crystal; symmetry; system; functional; remark; electron work function [eV]
HfAsP(100) surface; P4/nmm; thickness t = 10.7 Å; HSE06; doubtful; 4.44